| Crystal | Space group | System | Method | Energy at which optical absorption first reaches 10 per micrometre [eV] | 589 nm reflectivity [%] | RI at 589 nm | k (589 nm) | RI at 193 nm | k (193 nm) |
|---|---|---|---|---|---|---|---|---|---|
| Cs2AlGaC4O12 | P-1 | +2% uniaxial strain along [100] | DFT-PBEsol | 5.166 | 7.641 | 1.764 | 0.000 | 2.128 | 0.544 |